Calculated properties

We ran PBE0-D3(BJ) on gaseous Te(OMe)2 and found that its d_Te-O (central atom-ligand bond) is 1.944 Å, its IAO charge on the central Te is 0.84 e and its q_Bader(Te), central atom is 1.12 e.

We ran ωB97X-D3(BJ) on gaseous TeO2 (name: tellurium dioxide) and found that its Te–O distance (center to ligand) is 1.771 Å and its O–Te–O angle is 110 deg.

When gaseous TeOF2 (name: difluorooxotellurium) is calculated with ωB97X-D3(BJ), the tellurium–oxygen distance is 1.749 Å, the Te–F distance (center to ligand) is 1.880 Å, the F–Te–F angle is 91 deg and the bond angle ∠(F–Te–O) is 103 deg.

We ran ωB97X-D3(BJ) on gaseous TeOF3 (name: trifluorooxotellurium) and found that its tellurium–oxygen distance is 1.906 Å, its shortest Te–F bond length (central atom to ligand) is 1.852 Å, its longest center-to-ligand Te–F distance is 1.918 Å, its smallest F–Te–F bond angle is 86 deg, its maximum F-Te-F angle is 157 deg and its smallest F–Te–O bond angle is 80 deg.

We ran ωB97X-D3(BJ) on gaseous TeOCl⁻ (singlet, anion of: chlorooxotellurium) (remark: a ground state's spin is unsure) and found that its tellurium–oxygen distance is 1.838 Å, its tellurium–chlorine distance is 2.472 Å and its bond angle ∠(Cl–Te–O) is 105 deg.

We ran ωB97X-D3(BJ) on gaseous TeOF2⁺ (doublet, cation of: difluorooxotellurium) and found that its tellurium–oxygen distance is 1.892 Å, its Te–F distance (center to ligand) is 1.819 Å, its F–Te–F angle is 93 deg and its bond angle ∠(F–Te–O) is 97 deg.